formula, symmetry, case, method, remark, result
LiAl, Fd-3m, "interstitial C next to a vacancy of Li, in a hole beside the vacant site", PBEsol + defect scattering theory, not checked against measurements; may depend on the cell's size, dρ_0/dc (c → 0) 113 μΩ cm per at.%
Al₃Zr (zirconium trialuminide), I4/mmm, "Hᵢ–V_Zr complex, D0₂₃ structure", RPBE + defect scattering theory, not checked against measurements, "Δρ0,avg/c in the dilute limit 39.5 μΩ cm per at.%"
Al-Sc compound Al₂Sc, Fd3̄m, "Nᵢ–V_Sc complex, in a hole beside the vacant site", RPBE + defect scattering theory, not checked against measurements, dρ_0/dc (c → 0) 46.0 μΩ cm per at.%
rhodium silicide Rh₂Si, Pnma, "Nᵢ–V_Rh complex, vacancy at the Rh 4c site, NN shell Si at 2.47 Å", PBEsol + defect scattering theory, not checked against measurements, "Δρ0,avg/c in the dilute limit 51.2 μΩ cm per at.%"
Al-Re compound Al₆Re, Cmcm, "Nᵢ–V_Al complex, vacancy on the 8g Al site, in a hole beside the vacant site", PBEsol + defect scattering theory, "not checked against measurements; only the initial slope, as a whole at.% may add far less; may not be converged with the cell's size", "Δρ0,avg/c in the dilute limit 88.0 μΩ cm per at.%"
Al3Ta, I4/mmm, "interstitial O next to a vacancy of Al, vacancy on the 4d Al site, D022 structure", PBEsol + defect scattering theory, "not checked against measurements; only the initial slope, as a whole at.% may add far less; spin-orbit coupling would change it", "Δρ0,avg/c in the dilute limit 77.4 μΩ cm per at.%"
CoSi₂ (cobalt disilicide), Fm3̄m, "Crᵢ–V_Co complex, in a hole beside the vacant site", PBEsol + defect scattering theory, not checked against measurements; it's magnetic in only some functionals, dρ_0/dc (c → 0) 23.7 μΩ cm per at.%
Al-Ni compound Al₃Ni, Pnma, "Oᵢ–V_Al complex, 8d-site Al vacancy", PBEsol + defect scattering theory, "not checked against measurements; only metastable, as the same atoms are lower as a pair; another form has nearly the same energy", "Δρ0,avg/c in the dilute limit 36.4 μΩ cm per at.%"